Computed values

Within PBEsol on r2SCAN geometries, Ni diffusing by the vacancy mechanism in ZrSi$_2$ [Cmcm] (substitutional on the Zr site, bound to V_Zr, lattice parameters c < a < b) (remark: not checked against measurements) is found to have a binding energy of the solute–vacancy pair (positive values mean binding) of 0.51 eV.